[r²SCAN+rVV10] YCuOSe [P4/nmm]: ΔH_f = -2.2 eV per atom